{"compound": "amorphous ternary oxide containing indium and gallium in a mole ratio of 1 to 2", "system": "Ga atom (bonded to 5 O; 3.33 Å from the defect) (the higher in coupling of 2 such) at interstitial H (charge +1; as a hydroxyl; nearest metals Ga at 2.3 Å, Ga at 2.5 Å, Ga at 2.6 Å, In at 2.8 Å and In at 2.9 Å)", "method": "HSE06 on r2SCAN geometries", "remark": "such values missed their lab check; a learned potential made the glass", "⁷¹Ga NMR quadrupolar coupling parameter C_Q [MHz]": -9.7}